r²SCAN+D3(BJ)-ATM predicts that a neutral cadmium monovacancy (VCd) in CdHg2ZnTe4 (P-42m) (32-atom cell, μi = μi(pure element)) (remark: doubtful) has a defect formation energy of 2.2 eV. DFT (LDA) gives neutral antisite antimony on the nickel sublattice (SbNi) in LaNiSb2 (P4/nmm) (32-atom cell, μi = μi(pure element)) (remark: doubtful: it includes the strain energy of another functional's geometry) a defect formation energy of 1.8 eV. r²SCAN+D3(BJ)-ATM gives a neutral carbon monovacancy (VC) (site 2 of 3) in Sc8C5 (C2/m) (26-atom cell, Sc-rich growth conditions) a defect formation energy of 0.4 eV. DFT (PBEsol) gives a neutral platinum monovacancy (VPt) (site 3 of 4) in Pt9InSn2 (P4/mmm) (24-atom cell, μi = μi(pure element)) a defect formation energy of 1.2 eV. hybrid DFT (HSE06) gives a neutral H interstitial in GaAl6As7 (I-4m2) (28-atom cell, from the pure elements) (remark: doubtful: it includes the strain energy of another functional's geometry) a defect formation energy of 2.1 eV. DFT (PBEsol) predicts that neutral antisite tungsten on the tantalum sublattice (WTa) (site 3 of 3) in Ta5WMo6 (Immm) (24-atom cell, μi = μi(pure element)) has a defect formation energy of 0.2 eV. SevenNet-l3i5 (machine-learned potential) predicts that the neutral scandium self-interstitial (Sc_i) in Sc8C3Se3O (R-3m) (30-atom cell, μi = μi(pure element)) has a defect formation energy of 2.2 eV. DFT (PBEsol) predicts that a neutral arsenic monovacancy (VAs) (site 2 of 5) in InGaAl3As5 (Cm) (30-atom cell, μi = μi(pure element)) has a defect formation energy of 3.8 eV. DFT (PBEsol) predicts that a neutral carbon monovacancy (VC) in Ti4AuGaC2 (P-6m2) (32-atom cell, μi = μi(pure element)) has a defect formation energy of 2.9 eV. BEEF-vdW predicts that a neutral zinc monovacancy (VZn) in GdZnAsO (P4/nmm) (32-atom cell, μi = μi(pure element)) (remark: doubtful: it includes the strain energy of another functional's geometry) has a defect formation energy of 0.8 eV. SG4 gives neutral antisite germanium on the iridium sublattice (GeIr) in Ca3Ir4Ge4 (I-43m) (33-atom cell, μi = μi(pure element)) (remark: doubtful: it includes the strain energy of another functional's geometry) a defect formation energy of 1.1 eV. MS2 gives a neutral Rh vacancy in RhPtNi2Ge2 (P4mm) (24-atom cell, from the pure elements) (remark: doubtful: it includes the strain energy of another functional's geometry) a defect formation energy of 1.1 eV. hybrid DFT (HSE06) gives neutral antisite phosphorus on the arsenic sublattice (PAs) in Al4N2PAs (R3m) (32-atom cell, μi = μi(pure element)) (remark: doubtful: it includes the strain energy of another functional's geometry) a defect formation energy of -0.6 eV. DFT (r2SCAN) predicts that a neutral tin monovacancy (VSn) (site 4 of 4) in ordered Sn0.25Ge0.6875Si0.0625 (P3m1) (48-atom cell, μi = μi(pure element)) (remark: doubtful: a label or description may not fit the structure that was computed) has a defect formation energy of -0.2 eV. SevenNet-l3i5 (machine-learned potential) gives neutral antisite zinc on the aluminum sublattice (ZnAl) in CaZnAl (C2/m) (36-atom cell, μi = μi(pure element)) a defect formation energy of 0.1 eV. PET-OMat-S (machine-learned potential) gives neutral antisite cobalt on the palladium sublattice (CoPd) in Zr4CoPd (P4/mcc) (24-atom cell, μi = μi(pure element)) a defect formation energy of 0.8 eV. hybrid DFT (HSE06) predicts that a neutral indium monovacancy (VIn) (site 1 of 4) in ScIn4GaN6 (Cm) (36-atom cell, μi = μi(pure element)) has a defect formation energy of 6.3 eV. DFT (LDA) gives a neutral Cu-on-Rh antisite (8-fold site) in Rh3CuAl2 (P4/mmm) (24-atom cell, from the pure elements) (remark: doubtful: it includes the strain energy of another functional's geometry) a defect formation energy of 0.5 eV. DFT (r2SCAN) gives a neutral iron monovacancy (VFe) (site 1 of 5) in Fe7NiB4 (Amm2) (36-atom cell, μi = μi(pure element)) a defect formation energy of 1.9 eV. AM05 gives neutral antisite silver on the gallium sublattice (AgGa) in AgGaSe2O8 (C2/m) (48-atom cell, μi = μi(pure element)) (remark: doubtful: it includes the strain energy of another functional's geometry) a defect formation energy of 5.2 eV. WC predicts that a neutral fluorine monovacancy (VF) (5-fold site) in Cs2ZnF5 (P4/mmm) (32-atom cell, μi = μi(pure element)) (remark: doubtful: it includes the strain energy of another functional's geometry) has a defect formation energy of 0.4 eV. PET-OMat-S (machine-learned potential) predicts that a neutral titanium monovacancy (v_Ti) (site 6 of 7) in Ti7VC2N6 (P1) (32-atom cell, μi = μi(pure element)) has a defect formation energy of 4.9 eV. SCAN predicts that a neutral bromine monovacancy (VBr) (site 2 of 2) in NaSr2InBr6 (R3) (30-atom cell, μi = μi(pure element)) (remark: doubtful: it includes the strain energy of another functional's geometry) has a defect formation energy of 4.0 eV. PET-OMat-S (machine-learned potential) gives neutral antisite nickel on the manganese sublattice (NiMn) in MnRuNiAl (F-43m) (32-atom cell, μi = μi(pure element)) a defect formation energy of 0.5 eV.